r²SCAN gives Ti2O2N [#12] a resistivity–mean free path product of 19.1 10⁻¹⁶ Ω m², a ρλ along the best axis of 15.1 10⁻¹⁶ Ω m², a resistivity–mean free path product along the least favorable axis of 38.6 10⁻¹⁶ Ω m² and a transport spin polarization (negative if minority spins dominate) of 0.00 %. r²SCAN gives K3Ge [P1] a resistivity–mean free path product of 67.7 10⁻¹⁶ Ω m², a ρλ along the best axis of 46.3 10⁻¹⁶ Ω m², a resistivity–mean free path product along the least favorable axis of 92.5 10⁻¹⁶ Ω m² and a transport spin polarization (negative if minority spins dominate) of 0.00 %. r²SCAN gives Cr9C7N2 [#187] a resistivity–mean free path product of 17.2 10⁻¹⁶ Ω m², a ρλ along the best axis of 16.7 10⁻¹⁶ Ω m², a resistivity–mean free path product along the least favorable axis of 17.4 10⁻¹⁶ Ω m² and a transport spin polarization (negative if minority spins dominate) of 0.00 %. r²SCAN gives DyFeB4 [#65] a resistivity–mean free path product of 26.4 10⁻¹⁶ Ω m², a ρλ along the best axis of 21.1 10⁻¹⁶ Ω m², a resistivity–mean free path product along the least favorable axis of 39.9 10⁻¹⁶ Ω m² and a transport spin polarization (negative if minority spins dominate) of 42 %. GGA-PBEsol predicts that CsHf2Zr4As3Te6 [C2/m] has a resistivity–mean free path product of 31.0 10⁻¹⁶ Ω m², a ρλ along the best axis of 20.7 10⁻¹⁶ Ω m², a transport spin polarization (negative if minority spins dominate) of 0.00 % and an intermediate-to-minimum plasma frequency ratio of 10.7. r²SCAN predicts that Mg2IrAg [#225] has a resistivity–mean free path product of 11.0 10⁻¹⁶ Ω m², a ρλ along the best axis of 11.0 10⁻¹⁶ Ω m², a resistivity–mean free path product along the least favorable axis of 11.0 10⁻¹⁶ Ω m² and a transport spin polarization (negative if minority spins dominate) of 0.00 %. r²SCAN predicts that Sr7Ru3O13 [P4/mmm] has a resistivity–mean free path product of 37.8 10⁻¹⁶ Ω m², a ρλ along the best axis of 25.3 10⁻¹⁶ Ω m² and a transport spin polarization (negative if minority spins dominate) of -100 %. r²SCAN gives Pd2B [#136] a resistivity–mean free path product of 11.7 10⁻¹⁶ Ω m², a ρλ along the best axis of 10.3 10⁻¹⁶ Ω m², a resistivity–mean free path product along the least favorable axis of 16.3 10⁻¹⁶ Ω m² and a transport spin polarization (negative if minority spins dominate) of 0.00 %.